Simulation summary

Task: estimate the LDA result for monoclinic H4MnO2BrCl (Cm, no. 8) (remark: not the ground state; doubtful: it includes the strain energy of another functional's geometry).
Answer: ΔE_mix vs. C2/m H4MnO2Cl2 and C2/m H4MnO2Br2 3.649 meV atom⁻¹